DFT results

| Crystal | Case | Functional | Remark | lg(r$_{net}$ / s⁻¹) per site, competing pathways excluded, T = 150 °C | lg(r$_{net}$ / s⁻¹) per site, competing pathways excluded, T = 250 °C | lg(r$_{net}$ / s⁻¹) per site, competing pathways excluded, T = 350 °C |
|---|---|---|---|---|---|---|
| OH-terminated amorphous SiO$_2$ (4.1 OH nm⁻²) | reaction [C4H12NSi]* + Ru(dmbd)(CO)3 → [C4H12NSi]Ru(dmbd)(CO)2* + CO (Ru(dmbd)(CO)3 = tricarbonyl(2,3-dimethylbutadiene)ruthenium) at a full inhibitor layer of bis(dimethylamino)dimethylsilane (bound by SiMe2(NMe2)2 + H* → SiC4H12N* + C2H7N; 2.1 per nm²), less one molecule per cell,, 1.45 nm² supercell, gas pressure 10 Pa | transition-state theory on ωB97M-V//r2SCAN+rVV10 | not checked against measurements; a higher saddle may lie on the way; an unconfirmed saddle; one patch of a glass that a learned potential made; the reference layer relaxed to a lower form; the slab has a lower form; with estimated vibrations | -19.2 | -16.2 | -14.2 |